Computed values

Q: What does hybrid DFT (HSE06) give for a neutral indium vacancy in a sheet of InTe (simulation box of 36 atoms)?
A: The theoretical maximum bandgap in the neighbourhood of the Fermi energy is 1.240 eV, the total spin magnetic moment of the cell is 1 μB and the maximum spin magnetic moment on a single atom is 0.081 μB.